r2SCAN+rVV10 predicts that the reaction AsH3(g) → AsH2* + H* (dissociative adsorption; AsH2 goes to the Ga atom and H to the Si atom) at the two atoms of one dimer (bare Si and bare Ga) on 2×1-reconstructed clean Si(001) (surface cell area 2.36 nm²) has a As-Ga distance at the transition state (a bond that the reaction forms) of 2.64 Å, a H-Si distance at the transition state (a bond that the reaction forms) of 1.87 Å, a As-H distance at the transition state (a bond that the reaction breaks) of 1.72 Å and a lower bound on the transition state's imaginary frequency of 996 cm-1.